DFT results

r²SCAN run on amorphous InGaZnO_x (In/Ga/Zn molar ratio 2/1/2), O atom (bonded to 3 In and 1 Zn; 2.78 Å from the defect) at an O vacancy holding one H (charge +1; as H on metal; the missing O was bonded to 2 Ga and 1 Zn; nearest metals Ga at 1.7 Å, Zn at 2.1 Å, Ga at 2.8 Å, Zn at 2.9 Å and In at 3.4 Å) (remark: not checked against measurements; a learned potential made the glass; includes a lasting rearrangement of the glass; without the cell's charged background, about 0.2 eV higher per unit of positive charge; with the core hole its sign may differ) finished: initial-state oxygen 1s core-electron binding energy minus its mean value in the film without defects = 0.10 eV, defect-induced initial-state shift in the O 1s binding energy of the same atom = 0.24 eV
r²SCAN run on amorphous InGaZnO_x (In/Ga/Zn molar ratio 2/3/1), O atom (bonded to 3 Ga; 3.49 Å from the defect) at an O vacancy holding one H (charge -1; as H on metal; the missing O was bonded to 1 In, 2 Ga and 1 Zn; nearest metals In at 1.6 Å, Ga at 2.0 Å, Ga at 2.1 Å, Zn at 2.7 Å and Ga at 3.5 Å) (remark: not checked against measurements; a learned potential made the glass; it may ionize in a larger cell; metals trap two of the electrons, and in HSE06 such forms are almost never as stable as charge +1; without the cell's charged background, about 0.2 eV higher per unit of positive charge; with the core hole its sign may differ) finished: initial-state oxygen 1s core-electron binding energy minus its mean value in the film without defects = -0.06 eV, defect-induced initial-state shift in the O 1s binding energy of the same atom = -0.04 eV
r²SCAN run on amorphous Ga-Zn oxide (Ga:Zn = 1:1), O atom (of a hydroxyl; neighbours Zn at 1.96 Å (which has 4 O), Zn at 2.04 Å (4 O), Zn at 2.12 Å (4 O); H at 0.979 Å; 0.98 Å from the defect) at interstitial H (charge +1; as a hydroxyl; nearest metals Zn at 2.4 Å, Zn at 2.4 Å, Zn at 2.6 Å, Ga at 2.7 Å and Zn at 2.7 Å) (remark: not checked against measurements; a learned potential made the glass; includes a lasting rearrangement of the glass; without the cell's charged background, about 0.2 eV higher per unit of positive charge; with the core hole its sign may differ) finished: initial-state oxygen 1s core-electron binding energy minus its mean value in the film without defects = 0.90 eV, defect-induced initial-state shift in the O 1s binding energy of the same atom = 0.58 eV
r²SCAN run on amorphous Ga2O3, O atom (bonded to 3 Ga; 2.70 Å from the defect) at an O vacancy (charge 0; the missing O was bonded to 3 Ga; nearest metals Ga at 1.6 Å, Ga at 1.7 Å, Ga at 1.8 Å, Ga at 3.2 Å and Ga at 3.4 Å) (remark: not checked against measurements; a learned potential made the glass; with the core hole its sign may differ) finished: initial-state oxygen 1s core-electron binding energy minus its mean value in the film without defects = -0.14 eV, defect-induced initial-state shift in the O 1s binding energy of the same atom = -0.02 eV